Calculated properties

* ScTaRuRh [F-43m]: r²SCAN plasma frequency 4.42 eV, rms Fermi velocity 3.88 ×10⁵ m/s, resistivity times mean free path 10.4 ×10⁻¹⁶ Ω m²
* La2PdPt4Si3 [P-4m2]: r²SCAN plasma frequency 4.20 eV, rms Fermi velocity 4.68 ×10⁵ m/s, resistivity times mean free path 14.3 ×10⁻¹⁶ Ω m², lowest plasma frequency 2.55 eV, highest plasma frequency 4.82 eV, resistivity times mean free path along best axis 11.0 ×10⁻¹⁶ Ω m²
* rock-salt cerium arsenide: r²SCAN+rVV10 plasma frequency 1.56 eV, rms Fermi velocity 1.58 ×10⁵ m/s, resistivity times mean free path 62.5 ×10⁻¹⁶ Ω m², spin polarisation of current -45 %
* LaNiZn [P-62m]: r²SCAN plasma frequency 3.52 eV, rms Fermi velocity 3.57 ×10⁵ m/s, resistivity times mean free path 15.4 ×10⁻¹⁶ Ω m², lowest plasma frequency 3.07 eV, highest plasma frequency 4.29 eV, resistivity times mean free path along best axis 10.3 ×10⁻¹⁶ Ω m²
* CaRh6Ge4 [P-6m2]: r²SCAN plasma frequency 3.15 eV, rms Fermi velocity 3.89 ×10⁵ m/s, resistivity times mean free path 21.3 ×10⁻¹⁶ Ω m², lowest plasma frequency 2.98 eV, highest plasma frequency 3.45 eV, resistivity times mean free path along best axis 18.2 ×10⁻¹⁶ Ω m²
* Ba2B12H12 [Fm-3]: r²SCAN plasma frequency 1.36 eV, rms Fermi velocity 1.39 ×10⁵ m/s, resistivity times mean free path 41.8 ×10⁻¹⁶ Ω m², spin polarisation of current 53 %
* HfCo2Au [P4/mmm]: r²SCAN plasma frequency 2.97 eV, rms Fermi velocity 4.15 ×10⁵ m/s, resistivity times mean free path 26.4 ×10⁻¹⁶ Ω m², lowest plasma frequency 2.71 eV, highest plasma frequency 3.09 eV, resistivity times mean free path along best axis 24.4 ×10⁻¹⁶ Ω m²
* Zr4NbN4 [I4/m]: r²SCAN plasma frequency 3.60 eV, rms Fermi velocity 4.45 ×10⁵ m/s, resistivity times mean free path 18.7 ×10⁻¹⁶ Ω m², lowest plasma frequency 2.74 eV, highest plasma frequency 3.96 eV, resistivity times mean free path along best axis 15.5 ×10⁻¹⁶ Ω m²